Simulation summary

At the RPBE on r2SCAN geometries level, the point defect Ta_Al in Al3Ni2 [P-3m1, trigonal] (lowest-energy inequivalent site, rich limits bounded by the elemental phases or spontaneous vacancy formation, competing compounds not considered) (remark: not checked against measurements) shows a solution energy (Ni-rich, Ta from bulk Ta) of 0.49 eV and a solution energy (Al-rich, Ta from bulk Ta) of 1.48 eV.
According to optB86b-vdW on r2SCAN geometries, the point defect Nb_i in AlTi2C [P6_3/mmc, hexagonal] (remark: not checked against measurements; it pushes an atom of Ti off its site) has a solution energy (against bulk Nb) of 2.10 eV.
According to optB86b-vdW on r2SCAN geometries, the point defect Sb_W in tungsten [Im-3m, cubic] (remark: not checked against measurements) has a solution energy (against bulk Sb) of 2.08 eV.
According to r2SCAN+rVV10 on r2SCAN geometries, an added La atom in a-SiCN:H (H content 21 at.%) (q = 0, average of the lowest-energy sites of the cells) (remark: not checked against measurements; the glass is a bond-switching model; the guest binds to a flaw of the glass in some cells; the glass settled further in some cells) has a solution energy (against bulk La) of -3.64 eV and a solution energy (against a free La atom) of -7.85 eV.
According to r2SCAN, the point defect Sb_Ti in titanium nitride [Fm-3m, cubic] (remark: not checked against measurements) has a solution energy (against bulk Sb and bulk Ti) of 8.43 eV.
According to optB86b-vdW on r2SCAN geometries, the point defect Ga_i in Ta4N3 [I4/mmm, tetragonal] (rock-salt (B1) derivative with ordered vacancies) (remark: not checked against measurements) has a solution energy (against bulk Ga) of 4.35 eV.
At the r2SCAN+rVV10 on r2SCAN geometries level, an extra Ti atom in organosilicate glass (SiCOH) with two methyl groups to three Si (charge 0, mean over cells' lowest sites) (remark: not checked against measurements; the glass is a bond-switching model) shows a solution energy (against bulk Ti) of 2.10 eV and a solution energy (against a free Ti atom) of -2.77 eV.
According to PBE0-D3(BJ) on r2SCAN+rVV10 geometries, one Ar atom in amorphous Ga2O3 (at one cell's lowest site, centred 1.28 Å from the nearest atom of the undisturbed glass, closest contact Ar to O 2.69 Å) (remark: not checked against measurements; a learned potential made the glass; bonds of the glass change) has a solution energy (from the free gas, negative if bound) of 1.12 eV.
According to RPBE on r2SCAN geometries, Sc on Si's site in CoSi2 [Fm-3m] (remark: not checked against measurements) has a solution energy (against bulk Sc and bulk Si) of 0.49 eV.
At the optB86b-vdW on r2SCAN geometries level, interstitial Co in Pd2Si [P-62m] (remark: not checked against measurements) shows a solution energy (against bulk Co) of 1.16 eV.
At the RPBE on r2SCAN geometries level, the point defect Zn_N in Ta4N5 [I4/m, tetragonal] (lowest-energy inequivalent site, rich limits bounded by the elemental phases or spontaneous vacancy formation, competing compounds not considered) (remark: not checked against measurements) shows a solution energy (Ta-rich, Zn from bulk Zn) of 2.07 eV and a solution energy (N-rich, Zn from bulk Zn) of 3.48 eV.
At the optB86b-vdW on r2SCAN geometries level, Ga on Al's site in Mo3Al [Pm-3n] (remark: not checked against measurements) shows a solution energy (against bulk Ga and bulk Al) of 0.25 eV.
At the PBEsol on r2SCAN geometries level, an interstitial Hf impurity in hydrogenated silicon nitride dielectric (amorphous SiN:H, [H] = 20 at.%) (q = +4, midgap Fermi level, mean over the most stable site in each supercell) (remark: not checked against measurements; the glass is a bond-switching model) shows a solution energy (against bulk Hf) of 3.85 eV and a solution energy (against a free Hf atom) of -3.21 eV.
At the PBEsol on r2SCAN geometries level, the point defect Rh_N in zirconium nitride [Fm-3m, cubic] (remark: not checked against measurements) shows a solution energy (against bulk Rh and N2) of 6.01 eV.
According to PBEsol on rescaled RPBE geometries, the point defect S_i in nickel [Fm-3m, cubic] (FM, lowest-energy site, S coordinated by 6 Ni, relative to S2 gas) (remark: not checked against measurements) has a solution energy (without zero-point energy) of 0.97 eV and a solution energy (with zero-point energy from RPBE) of 1.03 eV.
According to DD-PBE0 on r2SCAN geometries, amorphous MgAl2O4 with one added Mo atom (q = +1, midgap Fermi level, mean over the most stable site in each supercell) (remark: not checked against measurements; a learned potential made the glass) has a solution energy (against a free Mo atom) of -1.92 eV.
At the RPBE on rescaled r2SCAN geometries level, the point defect P_i in tantalum nitride [P-6m2, hexagonal] (ground-state configuration, P kicks out N and occupies its site, 1 N + 6 Ta neighbours, host N off lattice sites, μ_P from P2(g)) (remark: not checked against measurements; the small cell strains the interstitial, raising its energy) shows a solution energy (without zero-point energy) of 6.03 eV and a solution energy (with zero-point energy from r2SCAN) of 6.09 eV.
According to r2SCAN, an extra Rh atom in amorphous Y2Si2O7 (charge +1, Fermi level at mid-gap, mean over cells' lowest sites) (remark: not checked against measurements; a learned potential made the glass) has a solution energy (against bulk Rh) of 2.41 eV and a solution energy (against a free Rh atom) of -3.00 eV.
According to PBEsol on rescaled r2SCAN geometries, Ar bound to the Si vacancy in pentatitanium trisilicide [P6_3/mcm, hexagonal] (Ar coordination: 8 Ti, includes vacancy creation, reference states: gaseous Ar, pure element for removed Si) (remark: not checked against measurements) has a solution energy (without zero-point energy) of 7.81 eV and a solution energy (with zero-point energy from r2SCAN) of 7.84 eV.
According to PBEsol on r2SCAN geometries, the point defect Mg_i in niobium monocarbide [Fm-3m, cubic] (remark: not checked against measurements; the ideal crystal is unstable in this method) has a solution energy (against bulk Mg) of 8.80 eV.
According to RPBE on rescaled r2SCAN geometries, Cl bound to the N vacancy in diniobium nitride [P-31m, trigonal] (lowest-energy N site, Cl with 6 Nb neighbours, incl. vacancy formation energy, Cl from HCl with H2 as by-product, μ(N) from elemental N) (remark: not checked against measurements) has a solution energy (without zero-point energy) of 5.85 eV and a solution energy (with zero-point energy from r2SCAN) of 5.87 eV.
At the r2SCAN level, amorphous Ru50Zr50 with one added Zr atom (relaxed from the largest voids, site-averaged) (remark: not checked against measurements; a learned potential made the glass) shows a solution energy (against bulk Zr) of 0.06 eV.
According to RPBE on rescaled r2SCAN geometries, C bound to the Si vacancy in nickel disilicide [Fm-3m, cubic] (C–Si coordination number 4, V_Si rearranged to V_Ni + Ni_Si, vacancy E_f included, references: CH4 (giving off H2) for C, the pure element for Si) (remark: not checked against measurements) has a solution energy (without zero-point energy) of 4.42 eV and a solution energy (with zero-point energy from r2SCAN) of 3.89 eV.
According to r2SCAN, the point defect Mg_V in vanadium nitride [P-6m2, hexagonal] (remark: not checked against measurements; a structure wasn't relaxed in its final electronic state) has a solution energy (against bulk Mg and bulk V) of 3.01 eV.